Calculated properties

Calculations on a V_{As}^0 center in CsNa2As in Pmmn, No. 59 (32 atoms per supercell) with HSE (remark: doubtful: the moment doesn't fit the electron count, so bands are partly filled on this k-mesh) yield a calculated maximum gap around the Fermi energy of 0.473 eV, a calculated E_LUMO − E_HOMO of 0.000 eV, a cell spin magnetic moment of 0.753 μB and a largest on-site spin moment of 0.039 μB.